We ran optB88-vdW//r²SCAN+rVV10 on (cyclopentadienyl)tris(dimethylamido)hafnium adsorbed on chlorinated ($\bar{1}$11) surface of monoclinic HfO$_{2}$ with terminal and bridging Cl coverages of 2.3 and 6.9 nm⁻², respectively (surface cell area 1.31 nm²) (remark: not checked against measurements; includes the strain of a crowded layer) and found that its non-dissociative adsorption energy (negative if bound) is -0.94 eV.